{"formula": "bismuth selenoiodide", "sg": "Pnma", "xc": "r2SCAN shifted to the HSE06 gap with spin–orbit coupling", "static refractive index n(0)": 3.33, "ε_∞": 11.1, "n at 589 nm": 4.01, "long-wavelength Δn": 0.487, "birefringence Δn at 589 nm": 0.585, "direct optical absorption onset E_onset at 1 μm⁻¹ [eV]": 1.47}
{"formula": "ordered Hf₀.₅Zr₀.₅NbGe", "sg": "I4mm", "xc": "r²SCAN", "unscreened free-electron (Drude) plasma energy [eV]": 4.48, "lowest bare plasma energy over all polarisations [eV]": 3.71, "lowest plasmon energy [eV]": 18.55, "total solar absorptance of an opaque surface [%]": 43, "visible transmittance T_vis at a film thickness of 10 nm [%]": 20, "spectral width of the hyperbolic regime [eV]": 0.00}
{"formula": "CsCdIn2Cl5", "sg": "I4/mcm", "xc": "r2SCAN+rVV10", "EFG V_zz (In) [×10²¹ V/m²]": -2.84, "quadrupole asymmetry parameter for indium": 0.86, "modulus of the indium nuclear quadrupole coupling e²Qq/h [MHz]": 53.0, "position of the highest-frequency peak in the indium NQR spectrum [MHz]": 8.28}
{"formula": "Y₃Se₂S₂", "sg": "C2/m", "xc": "r2SCAN+rVV10", "elastic constant C11 [GPa]": 95.8, "elastic constant C12 [GPa]": 40.6, "elastic constant C13 [GPa]": 36.6, "elastic constant C22 [GPa]": 127, "elastic constant C23 [GPa]": 21.1, "elastic constant C33 [GPa]": 125}
{"formula": "Ru₃Rh₅", "sg": "Pmm2", "xc": "r²SCAN", "bulk modulus K [GPa]": 302}
{"formula": "Tl3Cr2Cl7", "sg": "I4/mmm", "xc": "r2SCAN+U+rVV10", "orbital-resolved DOS at E_F for Tl 6s (eV⁻¹ per Tl atom)": 0.003, "orbital-resolved DOS at E_F for Tl 6p (eV⁻¹ per Tl atom)": 0.008, "orbital-resolved DOS at E_F for Cr 3d (eV⁻¹ per Cr atom)": 0.68, "orbital-resolved DOS at E_F for Cl 3p (eV⁻¹ per Cl atom)": 0.053}
{"formula": "Ca₃U₂PuN₆", "sg": "C2/m", "xc": "r²SCAN", "magnitude of m_s(U) with SOC [μB]": 1.14, "magnitude of m_s(Pu) with SOC [μB]": 4.02, "total spin mag. moment incl. SO coupling [μB per formula unit]": 7.59}
{"formula": "Sr₅AgO₆", "sg": "C2/m", "xc": "r²SCAN", "Ag–O nearest-neighbor distance [angstrom]": 2.41, "Sr–O nearest-neighbor distance [angstrom]": 2.45}
{"formula": "AuGe₂S₂", "sg": "C2/m", "xc": "HSE", "calculated band gap E_g [eV]": 0.00}
{"formula": "MgAl₂Se₄", "sg": "P-42m", "xc": "r2SCAN+rVV10", "energy separation ΔE to the next valence band [eV]": 0.00}
{"formula": "Ti₂SnO₆", "sg": "P-31m", "xc": "r²SCAN", "number of electrons in occupied 3d states per Ti atom": 1.9, "VBM-referenced center of mass of the occupied Ti 3d partial DOS [eV]": -3.23, "number of electrons in occupied 5s states per Sn atom": 0.6, "VBM-referenced center of mass of the occupied Sn 5s partial DOS [eV]": -6.71, "number of electrons in occupied 5p states per Sn atom": 0.8, "VBM-referenced center of mass of the occupied Sn 5p partial DOS [eV]": -4.30}
{"formula": "La2Ni2Ga", "sg": "C2/c", "xc": "r²SCAN", "L*": 79, "color coordinate a*": 0.00, "CIELAB b*": -1, "chroma (C*_ab)": 1}
{"formula": "Mo₄Fe₃", "sg": "P6/mmm", "xc": "r²SCAN", "remark": "metallic, and in good metals electrons carry most of the heat", "K/G": 2.62, "longitudinal wave speed c_L [km s⁻¹]": 5.88, "shear-wave speed c_s [km s⁻¹]": 2.96, "average sound speed v_avg [km s⁻¹]": 3.31, "Debye temp. [K]": 412, "theoretical minimum κ_L [W/mK]": 1.1}
{"formula": "Sr₂Ni₅Cu₅", "sg": "Pmmm", "xc": "r²SCAN", "⟨V_Bader⟩(Sr) [Å³]": 16.7, "⟨V_Bader⟩(Ni) [Å³]": 14.0, "⟨V_Bader⟩(Cu) [Å³]": 14.7}
{"formula": "Fr2RuO2F4", "sg": "C2/m", "xc": "r²SCAN", "average QTAIM charge of Fr [e]": 0.95, "average QTAIM charge of Ru [e]": 2.39, "average QTAIM charge of O [e]": -0.74, "average QTAIM charge of F [e]": -0.70}
{"formula": "Sc₃Co₂Pd", "sg": "P4/mmm", "xc": "r²SCAN", "elastic constant C11 [GPa]": 189, "elastic constant C12 [GPa]": 68.3, "elastic constant C13 [GPa]": 66.6, "elastic constant C33 [GPa]": 192, "elastic constant C44 [GPa]": 56.4, "elastic constant C66 [GPa]": 64.5}
{"formula": "ordered AgGa₀.₇₅Al₀.₂₅", "sg": "C2/m", "xc": "r²SCAN", "reflectance at a wavelength of 450 nm [%]": 80, "reflectance at a wavelength of 550 nm [%]": 80, "reflectance at a wavelength of 633 nm [%]": 79, "reflectance at a wavelength of 650 nm [%]": 79}
{"formula": "ordered In₀.₅Ga₀.₅", "sg": "P2₁/m", "xc": "r²SCAN", "L*": 93, "color coordinate a*": 1, "CIELAB b*": -1, "chroma (C*_ab)": 1}
{"formula": "TiV2Mo", "sg": "Immm", "xc": "r²SCAN", "formation energy per atom [eV/atom]": -0.04}
{"formula": "Bi₂₅FeO₃₉", "sg": "P1", "xc": "r2SCAN+U", "calculated band gap E_g [eV]": 2.69}
{"formula": "copper(II) fluoride", "sg": "Cmmm", "xc": "r²SCAN", "in-plane conduction-band effective mass [m_0]": 1.4, "electron effective mass for density of states calculations [m_0]": 2.9, "conduction-band effective DOS at 300 K [cm⁻³]": 1.2e+20, "m_h* [m_0]": 3.8, "hole effective mass parallel to the layers [m_0]": 4.0, "hole density-of-states effective mass [m_0]": 3.9}
{"formula": "double perovskite NaCa₂IO₆", "xc": "r²SCAN", "elastic constant C11 [GPa]": 167, "elastic constant C12 [GPa]": 60.3, "elastic constant C13 [GPa]": 50.6, "elastic constant C22 [GPa]": 169, "elastic constant C23 [GPa]": 53.1, "elastic constant C33 [GPa]": 136}
{"formula": "ScCo₄Sb₂", "sg": "P4₂/mnm", "case": "Mössbauer signal from 121Sb nuclei", "xc": "r²SCAN", "Sb Mössbauer isomer shift with respect to InSb [mm/s]": 2.73, "Sb quadrupole coupling constant [mm/s]": -3.50, "EFG V_zz (Sb) [×10²¹ V/m²]": 7.99, "quadrupole asymmetry parameter for antimony": 0.07}
{"formula": "Mn₁₁Ge₈", "sg": "Pnma", "xc": "r²SCAN", "formation energy per atom [eV/atom]": -0.15}
{"formula": "KMo₅O₁₃", "sg": "P2₁", "xc": "r2SCAN+U", "number of electrons in occupied 3p states per K atom": 6.0, "VBM-referenced center of mass of the occupied K 3p partial DOS [eV]": -12.85, "number of electrons in occupied 4d states per Mo atom": 3.5, "VBM-referenced center of mass of the occupied Mo 4d partial DOS [eV]": -5.00, "number of electrons in occupied 2p states per O atom": 4.8, "VBM-referenced center of mass of the occupied O 2p partial DOS [eV]": -4.22}
{"formula": "Nb₄SnC₂Se", "sg": "P-6m2", "xc": "r²SCAN", "EFG V_zz (Sn) [×10²¹ V/m²]": -27.0, "quadrupole asymmetry parameter for tin": 0.00, "EFG V_zz (C) [×10²¹ V/m²]": 0.30, "quadrupole asymmetry parameter for carbon": 0.00, "EFG V_zz (Se) [×10²¹ V/m²]": 8.50, "quadrupole asymmetry parameter for selenium": 0.00}
{"formula": "CaIn2Se4", "sg": "I422", "xc": "HSE", "calculated min. direct gap [eV]": 2.55, "calculated band-gap energy (incl. SOC) [eV]": 2.35}
{"formula": "Fe₂O(BO₃)", "sg": "Pc", "xc": "r2SCAN+U", "calculated band gap E_g [eV]": 1.15}
{"formula": "Cs₃Cm(PO₄)₂", "sg": "P-3m1", "xc": "r²SCAN", "⟨V_Bader⟩(Cs) [Å³]": 33.1, "average Bader volume of Cm [Å³]": 17.6, "⟨V_Bader⟩(P) [Å³]": 2.8, "⟨V_Bader⟩(O) [Å³]": 16.9}
{"formula": "Sc4PdAgGa2", "sg": "R-3m", "xc": "r²SCAN", "orbital-resolved DOS at E_F for Sc 3d (eV⁻¹ per Sc atom)": 0.62, "orbital-resolved DOS at E_F for Pd 4d (eV⁻¹ per Pd atom)": 0.28, "orbital-resolved DOS at E_F for Ag 4d (eV⁻¹ per Ag atom)": 0.084, "orbital-resolved DOS at E_F for Ga 4s (eV⁻¹ per Ga atom)": 0.016, "orbital-resolved DOS at E_F for Ga 4p (eV⁻¹ per Ga atom)": 0.41}
{"formula": "Ti₆GeN", "sg": "R-3m", "xc": "r²SCAN", "real part of the dielectric function at 633 nm": 8.8, "dielectric loss factor ε″ at 633 nm wavelength": 29}
{"formula": "Sc₃Ir₂Zn", "sg": "Cmmm", "xc": "r²SCAN", "ε_2 at 0.5 eV excluding the intraband (Drude) term": 29, "ε_2 at 0.75 eV excluding the intraband (Drude) term": 28, "ε_2 at 1 eV excluding the intraband (Drude) term": 47, "ε_2 at 1.25 eV excluding the intraband (Drude) term": 34, "ε_2 at 1.5 eV excluding the intraband (Drude) term": 25, "ε_2 at 2 eV excluding the intraband (Drude) term": 17}